{"formula": "TiMn4Pd15", "sg": "P4/mmm", "xc": "r2SCAN meta-GGA", "resistivity times mean free path along worst axis [×10⁻¹⁶ Ω m²]": 27.0}
{"formula": "Ca1 Ge3", "sg": "R-3m", "xc": "r2SCAN meta-GGA", "resistivity times mean free path along worst axis [×10⁻¹⁶ Ω m²]": 20.9}
{"formula": "Cu1 Hf6 P2", "sg": "P-62m", "xc": "r2SCAN meta-GGA", "resistivity times mean free path along worst axis [×10⁻¹⁶ Ω m²]": 31.4}
{"formula": "Hf1 Pd4 Sc3", "sg": "R-3m", "xc": "r2SCAN meta-GGA", "resistivity times mean free path along worst axis [×10⁻¹⁶ Ω m²]": 12.3}
{"formula": "Pb1 U1", "sg": "I4_1/amd", "xc": "r2SCAN meta-GGA", "resistivity times mean free path along worst axis [×10⁻¹⁶ Ω m²]": 21.4}
{"formula": "Al1 Sr6 Zn5", "sg": "Cmmm", "xc": "r2SCAN meta-GGA", "resistivity times mean free path along worst axis [×10⁻¹⁶ Ω m²]": 20.9}
{"formula": "As2 P3 Te1 Y6", "sg": "C2/m", "xc": "r2SCAN meta-GGA", "resistivity times mean free path along worst axis [×10⁻¹⁶ Ω m²]": 50.0}
{"formula": "La2PtSi", "sg": "P21/m", "xc": "r2SCAN meta-GGA", "resistivity times mean free path along worst axis [×10⁻¹⁶ Ω m²]": 40.6}
{"formula": "La4 S1 Zn2", "sg": "C2/m", "xc": "r2SCAN meta-GGA", "resistivity times mean free path along worst axis [×10⁻¹⁶ Ω m²]": 51.2}
{"formula": "Cr1 Pt2 Rh1", "sg": "I-4m2", "xc": "r2SCAN meta-GGA", "resistivity times mean free path along worst axis [×10⁻¹⁶ Ω m²]": 13.1}
{"formula": "C1 La2", "sg": "Cmce", "xc": "r²SCAN+rVV10", "resistivity times mean free path along worst axis [×10⁻¹⁶ Ω m²]": 34.6}
{"formula": "Pd15Bi4Sb", "sg": "P4/mmm", "xc": "r2SCAN meta-GGA", "resistivity times mean free path along worst axis [×10⁻¹⁶ Ω m²]": 14.8}
{"formula": "Ca1 Co2 Ge4 La1", "sg": "Amm2", "xc": "r2SCAN meta-GGA", "resistivity times mean free path along worst axis [×10⁻¹⁶ Ω m²]": 41.1}
{"formula": "Cu1 Ir1 La2", "sg": "Amm2", "xc": "r2SCAN meta-GGA", "resistivity times mean free path along worst axis [×10⁻¹⁶ Ω m²]": 17.3}
{"formula": "Co3 Mg1 Ti2", "sg": "P4/mmm", "xc": "r2SCAN meta-GGA", "resistivity times mean free path along worst axis [×10⁻¹⁶ Ω m²]": 14.9, "spin polarisation of current [%]": 73}
{"formula": "Rh2 Te1", "sg": "P-62m", "xc": "r2SCAN meta-GGA", "resistivity times mean free path along worst axis [×10⁻¹⁶ Ω m²]": 28.9}
{"formula": "Ca1 Ir5 Sc4", "sg": "P4/mmm", "xc": "r2SCAN meta-GGA", "resistivity times mean free path along worst axis [×10⁻¹⁶ Ω m²]": 17.9}
{"formula": "Al3 Co1 Nb2", "sg": "P6_3/mmc", "xc": "r2SCAN meta-GGA", "resistivity times mean free path along worst axis [×10⁻¹⁶ Ω m²]": 22.1}
{"formula": "HfNb3B4", "sg": "Pmm2", "xc": "r2SCAN meta-GGA", "resistivity times mean free path along worst axis [×10⁻¹⁶ Ω m²]": 28.2}
{"formula": "Ca6 Ga2 O1", "sg": "P2_1/c", "xc": "r2SCAN meta-GGA", "resistivity times mean free path along worst axis [×10⁻¹⁶ Ω m²]": 44.2, "spin polarisation of current [%]": -96}
{"formula": "Pt12 W1 Zn3", "sg": "P4/mmm", "xc": "r2SCAN meta-GGA", "resistivity times mean free path along worst axis [×10⁻¹⁶ Ω m²]": 24.1}
{"formula": "In5Sn6", "sg": "C2/m", "xc": "r2SCAN meta-GGA", "resistivity times mean free path along worst axis [×10⁻¹⁶ Ω m²]": 16.6}
{"formula": "Fe3 P8 Pd1", "sg": "P2/m", "xc": "r2SCAN meta-GGA", "resistivity times mean free path along worst axis [×10⁻¹⁶ Ω m²]": 239, "spin polarisation of current [%]": 53}
{"formula": "Au6 Cu1 Zn8", "sg": "R-3", "xc": "r2SCAN meta-GGA", "resistivity times mean free path along worst axis [×10⁻¹⁶ Ω m²]": 11.9}